First-principles data

- RbCaH3 (#221): r2SCAN meta-GGA bulk modulus K 26 GPa
- NaPb2S3 (#71): r2SCAN meta-GGA bulk modulus K 49 GPa
- Sc3Se2 (#62): r2SCAN meta-GGA bulk modulus K 89 GPa
- GaOF (#92): r2SCAN meta-GGA bulk modulus K 93 GPa
- PbTi2O6 (P-31m): r2SCAN meta-GGA bulk modulus K 184 GPa
- In2BiP (#122): r2SCAN+rVV10 bulk modulus K 51 GPa
- K3Ga2As2 (#71): r2SCAN meta-GGA bulk modulus K 26 GPa
- NbNi2Se3 (#11): r2SCAN meta-GGA bulk modulus K 31 GPa